| Crystal | Space group | System | Theory | Remark | Result |
|---|---|---|---|---|---|
| gold | No. 225 | (B_i–V_Au) defect complex | DFT-r2SCAN | not checked against measurements | formation energy relative to that of B's most stable site 0.33 eV |
| H2O2* decomposition to OOH* and H* on the (111) face of iridium carrying 3.1 acetylacetonate groups per square nanometer | - | 1.61 nm² cell, acac: acetylacetonate | rev-vdW-DF2 | this method missed its lab check on clean surfaces' barriers; the layer has a lower arrangement that the search missed; the search may have missed a lower arrangement of the layer; it binds differently on the clean surface; the clean surface's cell may differ in width | energy of the transition state less that on the clean surface, both relative to the gas 0.15 eV |
| gas-phase reaction HfCp2Cl2 + cyclo[OSiH2OSiH2] → Hf(OSiH2OSiH2(cyclo[CHCHCHCHCH]))CpCl2 | - | second reactant: a molecular model of a siloxane ring of two Si; surface modeled: silica | ωB97M-V//ωB97X-D3(BJ) | not checked against measurements | reaction enthalpy at 298 K -69.4 kJ/mol; Gibbs energy of reaction at 100 °C and 1 bar -15.2 kJ/mol; Gibbs energy of reaction at 200 °C and 1 bar 1.2 kJ/mol; Gibbs energy of reaction at 300 °C and 1 bar 17.7 kJ/mol; Gibbs energy of reaction at 400 °C and 1 bar 34.3 kJ/mol |
| first intermediate in the aqueous cleavage of the Si-Ge bond of Si(GeH3)(OH)2-GeH3 (a cluster model of SiGe) by F⁻ | - | 6 further explicit waters, etchant at 1 mol/L, associative path; at this point: adduct | B3LYP-D4/C-PCM | - | Si-Ge distance (bond to the leaving group) 2.421 Å; Si-F distance (new bond) 1.794 Å; angle between the new bond and the bond to the leaving group 86 degrees |
| reaction Al(CH3)Cl* → AlCl* + CH3* on Al-terminated D0₂₃-ZrAl3(110) | - | - | RPBE//rev-vdW-DF2 | - | activation barrier from the adsorbed reactant 0.41 eV |
| amorphous In-Ga-Zn oxide (In:Ga:Zn = 3:2:1) | - | O atom (bonded to 3 In and 1 Zn; 2.55 Å from the defect) at an O vacancy holding one H (charge +1; as H on metal; the missing O was bonded to 2 In and 1 Ga; nearest metals In at 1.9 Å, In at 2.1 Å, Ga at 2.7 Å, Ga at 3.1 Å and Ga at 3.4 Å) | HSE06 on r2SCAN geometries | such values missed their lab check; a learned potential made the glass; the sign means little, as η is near 1 | quadrupole coupling C_Q of ¹⁷O 2.18 MHz |
| MgF2 (bulk) | P42/mnm | etch reaction MgF2(s) + 2 Hdmae(g) → Mg(dmae)2(g) + 2 HF(g) (dmae = 2-dimethylaminoethoxide) | ωB97M-V//r2SCAN+rVV10 | only r2SCAN+rVV10 has a lab check's verdict | overall reaction energy per atom removed 4.06 eV |
| amorphous In-Ga-Zn oxide (In:Ga:Zn = 1:3:2) | - | In atom (with a share of the trapped electrons; neighbours O at 2.28, 2.30, 2.31 and 2.40 Å; nearest metal Ga at 2.81 Å; 3.18 Å from the defect) at interstitial H (charge -1; as a hydroxyl; nearest metals Zn at 2.7 Å, Ga at 2.7 Å, Ga at 2.9 Å, In at 2.9 Å and Ga at 3.2 Å) | HSE06 ΔSCF on r2SCAN geometries | not checked against measurements; a learned potential made the glass; metals trap two of the electrons, and in HSE06 such forms are almost never as stable as charge +1; without the cell's charged background, about 0.2 eV higher per unit of positive charge | core-level In 3d binding-energy shift (relative to its element's mean in the defect-free film) -0.40 eV |
| bare Pt(111) | - | ordered monolayer of the phosphonic acid C11H23O3P (R-PO(OH)2 → RPO3H* + ½ H2, R = undec-10-enyl), 5 molecules per nm², 1 per cell | r2SCAN+rVV10 on rev-vdW-DF2 geometries | this kind of calculation missed its lab check; such changes were mostly too negative; includes a rearrangement of the surface | change in work function on coating -1.86 eV |
| RuCp2 adsorbed on hydroxylated monoclinic ZrO2(001), with 7.5 bridging OH per nm² | - | coverage 0.93 per nm², intact | HSE06-D3//r2SCAN+rVV10 | not checked against measurements | adsorption energy (negative if bound) -0.87 eV |
| gaseous SnMe3(acac) | - | name: (acetylacetonato)trimethyltin | G0W0@ωB97X-D3(BJ)//ωB97X-D3(BJ) | - | binding energy of occupied level 1 (counted from the highest, with levels of like energy grouped) 8.7 eV |
| a-GaZnO (Ga:Zn = 1:1) | - | Zn atom (bonded to 4 O; 2.53 Å from the defect) (the higher in coupling of 2 such) at an O vacancy holding two H (charge +2; as one H on metal and a hydroxyl; the missing O was bonded to 1 Ga and 2 Zn; nearest metals Ga at 1.7 Å, Zn at 2.1 Å, Zn at 2.1 Å, Zn at 2.9 Å and Zn at 3.8 Å) | DFT-r2SCAN | such values missed their lab check; a learned potential made the glass | quadrupole coupling C_Q of ⁶⁷Zn -20.9 MHz; field-gradient asymmetry η 0.56 |
| amorphous MgSiO3 | - | one triplet O2 molecule, at one cell's bottleneck, in a ring of 2 Mg, 4 Si and 6 O atoms, centred 2 Å from the nearest atom of the undisturbed glass, closest contact O to O 2.31 Å, at the transition state | r2SCAN+rVV10 | a learned potential made the glass; bonds of the glass change; the search can miss sites where the gas takes an electron or reacts; a lower path may be missing | Bader charge of the molecule -0.15 e; share of the free molecule's spin that stays on it 0.94; bond length in the molecule 1.233 Å; largest displacement of an atom of the glass 1.60 Å; strain energy of the glass 1.21 eV; strain energy that stays once the gas is removed 0.17 eV |
| SiH(NMe2)3 adsorbed on fluorinated β-Ga2O3(010), with 2.9 terminal F and 8.7 bridging F per nm² | - | coverage 0.73 per nm², intact | ωB97M-V//r2SCAN+rVV10 | not checked against measurements; the surface is metastable, as it has a lower form | adsorption energy (negative if bound) -2.98 eV |
| Ca and Zr co-doped wurtzite AlN (16.7% and 16.7% of cation sites, respectively) | - | (0001) film at +3% biaxial strain, one quasi-random Al32Ca8Zr8N48 cell, lowest unconstrained path found for polarization reversal in 48 formula units | DFT-r2SCAN | not checked against measurements | switching barrier 34.3 meV per formula unit |
| substrate-free 1L-WSi2N4 with one adsorbed N atom | - | - | dielectric-dependent range-separated hybrid r2SCAN | an unsure charge correction; a charge is only barely stable; such values missed their lab check | transition level above valence band (-1/-2) 3.15 eV; transition level below conduction band (-1/-2) 0.11 eV; transition level relative to the vacuum level (-1/-2) -2.65 eV |